DFT results

We ran LDA + Kubo-Greenwood on PBEsol geometries on randomly distributed As_Mo substitutional defects in molybdenum (Im-3m) (3.0 defects per 100 lattice sites, static lattice, directionally averaged) and found that its ρ0 is 23.3 uOhm cm and its concentration-normalised residual resistivity of the defects is 7.8 μΩ cm per % of sites.
We ran r2SCAN + Kubo-Greenwood on PBEsol geometries on randomly distributed Cl_Mo substitutional defects in trimolybdenum silicide (Pm-3n) (Mo-site fraction 8%, overall site fraction 6.2/100, no phonons, direction-averaged) (remark: many defects may have changed form on relaxing) and found that its ρ0 is 88.8 uOhm cm and its concentration-normalised residual resistivity of the defects is 14 μΩ cm per % of sites.
We ran r2SCAN + Kubo-Greenwood on PBEsol geometries on randomly distributed Nb_Ru substitutional defects in elemental ruthenium (P63/mmc) (6.2 defects per 100 lattice sites, static lattice, directionally averaged) and found that its ρ0 is 16.4 uOhm cm and its concentration-normalised residual resistivity of the defects is 2.6 μΩ cm per % of sites.
We ran PBEsol + Kubo-Greenwood on randomly distributed Ta_Ti substitutional defects in titanium disilicide (Fddd) (Ti-site fraction 36%, overall site fraction 11.9/100, no phonons, direction-averaged) (remark: the extrapolation to zero broadening is over 20% unsure) and found that its ρ0 is 13.4 uOhm cm and its concentration-normalised residual resistivity of the defects is 1.1 μΩ cm per % of sites.